First-principles data

When the (110) AlFe14Ti surface (Cmmm) is calculated with r2SCAN meta-GGA, the surface energy is 2.51 J/m2.